| formula | system | theory | remark | result |
|---|---|---|---|---|
| one In atom in Mo(100) (substitutional site, top surface layer) | - | rev-vdW-DF2 | - | height h of In above the top atoms of the bare surface 0.50 Å; off-site displacement of In 0.54 Å; In–Mo NN distance 2.97 Å; AIM atomic charge q_In -0.06 e; max. host atom displacement 0.23 Å |
| In_Al defect 5.5 Å beneath the Al-terminated (110) surface of γ-TiAl | indices of the four-atom cell | rev-vdW-DF2 | - | height h of In above the top atoms of the bare surface -5.51 Å; off-site displacement of In 0.03 Å; In–Al NN distance 2.84 Å; In–Ti NN distance 2.88 Å; AIM atomic charge q_In -1.22 e; max. host atom displacement 0.08 Å |
| Si-terminated MnP-type RhSi(011) with In substituted for one Rh atom 3.3 Å below the surface | axes b < a < c | rev-vdW-DF2 | a whole plane shifted sideways, so it may depend on the slab's size | height h of In above the top atoms of the bare surface -3.11 Å; off-site displacement of In 0.21 Å; In–Si NN distance 2.62 Å; In–Rh NN distance 2.76 Å; AIM atomic charge q_In 0.49 e; max. host atom displacement 0.46 Å |